DFT results

Crystal	Space group	System	Theory	Remark	Result
wurtzite ZnO with Ti on 4.17% of the cation sites and compensating vacancies on 4.17% of the cation sites	-	stress-free, one quasi-random Zn44Ti2O48 cell	LDA	not checked against measurements	lattice constant a 3.194 Å; lattice constant c 5.143 Å
reaction Ti(CH3CH(CH3)O)2(NH2)* → Ti(CH3CH(CH3)O)(NH2)* + CH3CH(CH3)O* on N/Ti-terminated TiN(100)	-	-	RPBE//rev-vdW-DF2	-	activation barrier from the adsorbed reactant 1.46 eV
bare α-Al2O3(0001)	-	reaction Al* + 3 HCl(g) + TMEDA(g) → Al vacancy holding 3 H + AlCl3(TMEDA)(g) (TMEDA = tetramethylethylenediamine) at a top Al atom (originally bonded to 3 O), 1.37 nm² cell	HSE06-D3(BJ)//r²SCAN+rVV10	not checked against measurements	overall reaction energy per atom removed -3.05 eV
sinoite (Si<sub>2</sub>ON<sub>2</sub>)	-	substitutional Se impurity at the N site (SeN), using elemental reference phases for the atomic chemical potentials	rev-vdW-DF2 with HSE06 band edges	not converged with the cell's size; not checked against measurements	formation energy with Fermi level in mid gap 4.79 eV; most stable charge with Fermi level in mid gap 1 e
gas-phase dissociation MeOCH2CH2OMe⁺ → CH3OCH2CH2OCH2 + H⁺	-	parent molecule: 1,2-dimethoxyethane	ωB97M-V//ωB97X-D3(BJ)	not checked against measurements	dissociation energy at 0 K 8.64 eV
gaseous tris(acetylacetonato)indium (In(acac)3)	-	In atom (bonded to 6 O), free molecule	RPBE ΔSCF on r²SCAN+rVV10 geometries	its lab check passed, but lacked some of these elements; its calibration, in a metal, may not carry over	core-level In 3d5/2 binding energy (from the vacuum level, calibrated to one measured line) 449.65 eV
amorphous form of InGaZnO<sub>4</sub>	-	O atom (bonded to 1 In, 1 Ga and 1 Zn; to 2 In, 1 Ga and 1 Zn without the defect; 2.64 Å from the defect) at an O vacancy holding one H (charge +1; as H on metal; the missing O was bonded to 2 In and 1 Zn; nearest metals In at 2.0 Å, In at 2.2 Å, Zn at 2.6 Å, Ga at 3.4 Å and Ga at 3.6 Å)	LAK on r²SCAN geometries	such values missed their lab check; a learned potential made the glass; includes a lasting rearrangement of the glass	quadrupole coupling C_Q of ¹⁷O 3.64 MHz
tetragonal P42/nmc Hf<sub>0.5</sub>Zr<sub>0.5</sub>O<sub>2</sub> with Al substituting 6.25% of the cation sites and charge-compensating vacancies on 1.56% of the O sites	-	film constrained in plane to the (111) net of the polar phase, biaxially strained by +2%, own lowest-energy orientation, alloy modeled by one Hf<sub>15</sub>Zr<sub>15</sub>Al<sub>2</sub>O<sub>63</sub> SQS	r²SCAN	the same calculation in r2SCAN+rVV10 missed its lab check; the tetragonal cell is distorted, and is tetragonal only on average	mean static permittivity (at fixed strain) 40.0; static permittivity normal to the film (at fixed strain, with its fourfold axis at about 55° to the film's normal) 35.8; lowest principal static permittivity (at fixed strain) 18.4; middle principal static permittivity (at fixed strain) 41.3; highest principal static permittivity (at fixed strain) 60.2
Mo(110) surface with a 1/2 ML (2×1) oxygen overlayer in threefold sites	-	Si atom (in C6H15O3Si; bonded to 3 O, and to O of the surface) of reacted Si(OEt)4 (split into C6H15O3Si (on Mo and O) and C2H5O (on Mo)), at a coverage of 0.89/nm²	PBEsol ΔSCF on r²SCAN+rVV10 geometries	not checked against measurements; other products may be lower	core-level Si 2p3/2 binding-energy shift (relative to Si bonded to 4 O in gaseous Si(OEt)4, after adding the adsorbate-free surface's work function) 0.17 eV
gas-phase reaction Ir(MeCp)(chd) + H2 → IrH(chd) + MeCpH	-	chd: 1,3-cyclohexadiene	transition-state theory on PBE0-D3(BJ)	not checked against measurements; the saddle lies below the separated products; oxidative addition wasn't searched	log10 of the rate per molecule in s⁻¹ under 100 Pa of the co-reactant (200 °C) -16.1; log10 of the rate per molecule in s⁻¹ under 100 Pa of the co-reactant (300 °C) -11.5; log10 of the rate per molecule in s⁻¹ under 100 Pa of the co-reactant (400 °C) -8.2
clean monoclinic HfO<sub>2</sub>(-111) slab	-	C atom (bonded to O and 2 C, and to O of the surface) of intact adsorbed acetylacetone (enol), at a coverage of 0.76/nm²	HSE06 ΔSCF on r²SCAN+rVV10 geometries	its lab check passed, but had no case like this; at best metastable, as a reacted form is lower	core-level C 1s binding energy (from the vacuum level of the adsorbate-free surface, calibrated to one measured line) 293.59 eV
parallel-stacked SnS<sub>2</sub> (top)/GaSe (bottom) bilayer in the AbbA BcA configuration	-	stacking notation starts at the bottom, capitals mark anions, common in-plane lattice imposed on the layers	HSE06-D3(BJ) on r²SCAN+rVV10 geometries	not checked against measurements	electrostatic potential step (vacuum above minus below) -58.3 mV
porous organosilica glass (SiCOH) with Me/Si = 2/3 (simulation cell: Si<sub>27</sub>C<sub>18</sub>O<sub>45</sub>H<sub>54</sub>)	-	reaction Si-O + HF → Si-F + H-O of one molecule with one Si-O bond, at one 1.63 Å bond selected for a low product energy, attacked Si coordinated by 3 O and 1 C, leaving O by 2 Si, Si–O–Si angle 138°	r²SCAN on r²SCAN+rVV10 geometries	the same calculation in r2SCAN+rVV10 missed its lab check on reaction energies; the glass is a bond-switching model	reaction energy (from the free gas and the empty glass, negative if favourable) -0.60 eV
gas-phase reaction SiF2(CH3)2 → SiF2(CH2)(CH3) + H	-	-	a collision-limit estimate on r²SCAN-D4//PBE0-D3(BJ) with Lindemann falloff	not checked against measurements	log10 of an upper bound on the rate constant in s⁻¹ (300 °C, in 100 Pa of N2) -19.9
(010) facet of YF<sub>3</sub>	-	reaction Y(NH3)2* + 3 F* → Y vacancy + YF3(NH3)2(g) at a top Y atom (originally bonded to 8 F), 1.66 nm² surface cell	r²SCAN+rVV10	not checked against measurements; a state may be metastable	desorption energy of the etch product 4.67 eV
amorphous In-Ga-Zn-O (In:Ga:Zn = 5:1:3)	-	O atom (bonded to 3 In and 1 Zn; 3.73 Å from the defect) at interstitial H (charge -1; as a hydroxyl; nearest metals Zn at 2.6 Å, In at 2.6 Å, Zn at 3.0 Å, In at 3.0 Å and In at 3.2 Å)	r²SCAN	not checked against measurements; a learned potential made the glass; it may ionize in a larger cell; metals trap two of the electrons, and in HSE06 such forms are almost never as stable as charge +1; includes a lasting rearrangement of the glass; without the cell's charged background, about 0.2 eV higher per unit of positive charge; with the core hole its sign may differ	initial-state O 1s binding-energy shift (relative to its element's mean in the defect-free film) 0.19 eV; initial-state O 1s binding-energy shift (relative to the same atom without the defect) 0.30 eV
gas-phase formation of the bare Zn⁺ ion via e⁻ + Zn(OSiH<sub>3</sub>) → Zn⁺ + SiH<sub>3</sub>O + 2e⁻	-	-	B2GP-PLYP-D3(BJ)//ωB97X-D3(BJ)	not checked against measurements	thermochemical threshold energy at 0 K 11.44 eV
Pt_Mo point defect in suspended monolayer 2H-MoSe<sub>2</sub>	-	-	HSE06	such values missed their lab check	transition level above valence band (+2/+1) -0.36 eV; transition level below conduction band (+2/+1) 2.34 eV; transition level relative to the vacuum level (+2/+1) -6.08 eV; transition level above valence band (+1/0) 0.38 eV; transition level below conduction band (+1/0) 1.60 eV; transition level relative to the vacuum level (+1/0) -5.35 eV
gaseous Mo(OH)3⁻	-	anion of: trihydroxomolybdenum	ωB97M-V//ωB97X-D3(BJ)	-	ground-state spin multiplicity 3
amorphous Si<sub>28</sub>B<sub>6</sub>P<sub>4</sub>O<sub>75</sub> (BPSG, 3 B : 2 P : 14 Si)	-	reaction B-O + NH3 → B-NH2 + H-O of one molecule with one B-O bond, one site chosen for a low-lying TS, bond length 1.38 Å, attacked B neighbors: 3 O, leaving O neighbors: 1 B + 1 P, B–O–P angle: 140°	r²SCAN+rVV10	the glass is a bond-switching model; other bonds change too	zero-point correction to the transition-state energy (relative to the free gas and the empty glass) 0.14 eV; zero-point correction to the reaction energy (from the free gas and the empty glass) 0.10 eV
first transition state in the aqueous cleavage of the Si-O bond of Si(OH)3-OB(OH)2 (a cluster model of borosilicate glass) by water	-	3 further explicit waters, in pure water, associative path; at this point: Si-O forms	ωB97M-V/SMD//B3LYP-D4	-	Si-O Wiberg bond order (bond to the leaving group) 0.61; intrinsic atomic orbital charge on the central Si 1.91 e; intrinsic atomic orbital charge on the leaving O -0.89 e; Si-O Wiberg bond order (forming bond) 0.23
zinc-blende InP	-	vacant In site (VIn), charge -2, spin 1/2, about C3v symmetry, nucleus: P with 3 In at 2.56 Å, with the most spin	DD-PBE0 on HSE06 geometries	the isotropic part lacks core polarization	isotropic ³¹P hyperfine coupling a 258 MHz; axial ³¹P hyperfine coupling b (A∥ = a + 2b) 218 MHz
NiAl (110) surface, bare before adsorption, with 4.3 × 10¹⁴ I atoms/cm² adsorbed	-	reaction HI(g) → I(surface) + 1/2 H2(g), 0.92 nm² surface cell	RPBE//r²SCAN+rVV10	r2SCAN+rVV10 missed its lab check	mean reaction energy (from zero up to this coverage) -1.06 eV
reaction 4 CoAl(s) + CoH(PF3)4(g) → 4 AlF3(s) + Co2P(s) + 3 CoP(s) + 1/2 H2(g)	-	-	rev-vdW-DF2	this method missed its lab check, putting depositions too far uphill	electronic reaction energy -19.78 eV; reaction free energy with each gas at 1 bar (200 °C) -18.53 eV; reaction free energy with each gas at 1 bar (300 °C) -18.26 eV; reaction free energy with each gas at 1 bar (400 °C) -18.00 eV
Ce-doped t-HfO<sub>2</sub> (P42/nmc, 6.25% Ce on cation sites)	-	film constrained in plane to the (001) net of the polar phase, biaxially strained by -2%, own lowest-energy orientation, alloy modeled by one Hf<sub>30</sub>Ce<sub>2</sub>O<sub>64</sub> SQS	r²SCAN+rVV10	-	volume per cation site 33.16 Å³; mean in-plane stress (positive if tensile) -3.2 GPa
gaseous CH3NCHC(CH2)OH	-	10 Pa in 100 Pa of N2	unimolecular rate theory on CCSD(T)//PBE0-D3(BJ)	the same calculation in ωB97M-V missed its lab check on main-group rates; faster routes may be missing	log10 of an upper bound on the total one-step unimolecular decomposition rate in s⁻¹ (100 °C) -27.3; log10 of an upper bound on the total one-step unimolecular decomposition rate in s⁻¹ (200 °C) -17.5; log10 of an upper bound on the total one-step unimolecular decomposition rate in s⁻¹ (300 °C) -11.1; log10 of an upper bound on the total one-step unimolecular decomposition rate in s⁻¹ (400 °C) -6.6; temperature at which an upper bound on the total one-step unimolecular decomposition rate reaches 0.01 s⁻¹ 545 °C
dual cation-doped m-Hf<sub>0.5</sub>Zr<sub>0.5</sub>O<sub>2</sub> (P21/c) with La on 6.25% and Ce on 3.12% of cation sites and charge-compensating vacancies on 1.56% of O sites	-	fully relaxed, single Zr<sub>15</sub>Hf<sub>14</sub>La<sub>2</sub>CeO<sub>63</sub> SQS	HSE06	not checked against measurements	shortest edge of the pseudocubic cell 5.179 Å; middle edge of the pseudocubic cell 5.231 Å; longest edge of the pseudocubic cell 5.336 Å
an O vacancy near the interface of amorphous Hf0.5Zr0.5O2 on amorphous SiO2	-	3.1 Å into the amorphous SiO2 from interface 1, at a site bonded to 2 Si, Fermi level at the VBM of amorphous Hf0.5Zr0.5O2, against O2 molecules	HISS	one site in one model; a nearby site is lower; a lower state of another sort isn't counted; not checked against measurements	formation energy (charge +1) 3.59 eV
hydroxylated α-quartz SiO<sub>2</sub>(0001) with 9.7 geminal silanols per nm², after adsorption of 1.4 HF per nm²	-	reaction HF(g) → HF(surface, split or whole), 1.44 nm² surface cell	rev-vdW-DF2//r²SCAN+rVV10	not checked against measurements	mean reaction energy (from zero up to this coverage) -0.64 eV; mean reaction energy (from 0.7 per nm² up to this coverage) -0.66 eV
monolayer MoS2, with one top S in 16 missing	-	etch step NF3(g) → F (on 2 Mo) + NF2 (near the surface, with no covalent bond to it) (NF3 breaking its N-F bond), 1.40 nm² surface cell	r²SCAN+rVV10	-	F-N distance at the transition state (a bond that the reaction breaks) 1.64 Å; lower bound on the transition state's imaginary frequency 331 cm-1
polar o-ZrO<sub>2</sub> co-doped with cation-site Nb (3.12%) and anion-site N (1.56%)	-	fully relaxed, single Zr<sub>31</sub>NbO<sub>63</sub>N SQS	LDA	not checked against measurements	lattice constant a 5.211 Å; lattice constant b 5.011 Å; lattice constant c 5.029 Å
monoclinic ZrO2	P21/c	Rh on Zr's site, net spin 1 μB at charge -4 and 0 μB at charge -5, in a metastable form at charge -4	HSE06	one charge is never the lowest (negative U); it has rearranged away from the named sites; one vibration describes it poorly; such values missed their lab check	Huang Rhys factor (charge -4, from the geometry of charge -5) 53; effective phonon energy (charge -4, along the -4/-5 configuration coordinate) 15 meV; Huang Rhys factor (charge -5, from the geometry of charge -4) 78; effective phonon energy (charge -5, along the -4/-5 configuration coordinate) 20 meV